Calculated properties

1. TaAg3 (P-6m2): optB88-vdW (remark: doubtful: it includes the strain energy of another functional's geometry) E_form 0.2 eV/atom
2. CoRuAu2 (I-4m2): SevenNet-0 (machine-learned potential) (remark: doubtful: it relaxed to a cell whose proportions differ from the given one's by over 8%) E_form 0.5 eV/atom
3. Ba2HfS4 (I4/mmm): MACE-MPA-0 (machine-learned potential) E_form -1.9 eV/atom
4. HfZrCSe (R3m): RPA@r²SCAN (remark: doubtful: it includes the strain energy of another functional's geometry) E_form -1.3 eV/atom
5. Ba3PbSn2O9 (P-3m1): SevenNet-0 (machine-learned potential) E_form -2.1 eV/atom
6. AgCd2AlO4 (I-42m): DFT (LDA) E_form -1.6 eV/atom
7. RbNaH2I4 (I222): DFT-r2SCAN E_form -0.9 eV/atom
8. SrMgCdN2 (I4mm): MACE-MPA-0 (machine-learned potential) E_form -0.2 eV/atom
9. Sr3Be3SbAs2H3 (R3): PBEsol+D3(BJ) (remark: doubtful: it includes the strain energy of another functional's geometry) E_form -0.7 eV/atom
10. Nb2S3O (Pm): HSE06+D3(BJ) E_form -1.5 eV/atom
11. SnPtS2SeTe (P1): rVV10 E_form -0.3 eV/atom
12. TiRuW2N4 (Amm2): PET-OMAD-S (machine-learned potential) E_form -0.6 eV/atom
13. LaAu5Zn (I-4m2): PET-OMat-S (machine-learned potential) E_form -0.5 eV/atom
14. V2ZnN (R-3m): DFT-r2SCAN E_form -0.7 eV/atom
15. K2O (P42/mnm): DFT-PBEsol E_form -1.0 eV/atom [expt.: K2O (Fm-3m): formation enthalpy = -361.5 kJ/mol (298 K)]
16. AuAgO2 (Pmna): DFT-r2SCAN E_form -0.2 eV/atom
17. Co3IrSb4Te4 (R3): DFT-PBEsol E_form -0.3 eV/atom
18. ordered Mg0.25Hg0.75Te (P3m1): PET-OMat-S (machine-learned potential) E_form -0.3 eV/atom
19. V4NiPd (Cmmm): rMS-RPBEl (remark: doubtful: it includes the strain energy of another functional's geometry) E_form -0.2 eV/atom
20. NaAgAl2S2Te2 (C2): DFT (LDA) (remark: doubtful: it includes the strain energy of another functional's geometry) E_form -0.7 eV/atom
21. SrAgIn2Sn (I4mm): r²SCAN+rVV10 (remark: doubtful: it includes the strain energy of another functional's geometry) E_form -0.4 eV/atom
22. ordered Mg0.5Cd0.5Te (Pm): DFT-PBEsol E_form -0.5 eV/atom
23. Ti6PdCu (Pm-3): DFT-r2SCAN E_form -0.2 eV/atom
24. Cs2Na2OI2 (I4/mmm): DFT-r2SCAN E_form -1.5 eV/atom